Computed values

Compound	Case	Method	Shortest Te-Ag distance from the solute [Å]	Bader charge of the Te solute [e]	Voronoi volume of the Te solute [Å³]
Te at the fcc Ag Σ5 (210)[001] symmetric tilt GB	most energetically favourable site, 1 impurity atom per 0.75 nm²	r²SCAN	2.90	-0.23	21.7